Formula & Symmetry & Theory & Calculated bandgap [eV] \\
\hline
CaPbGa4O8 & Imm2 & HSE06 & 4.80 \\
ZrTeSe$_{2}$ & P2$_{1}$/m, #11 & HSE06 & 0.32 \\
SrCuMg(PO$_{4}$)$_{2}$ & P-1, #2 & HSE06 & 4.33 \\
cubic LiSr₂MnH₆ & Fm3̄m & HSE06 & 3.33 \\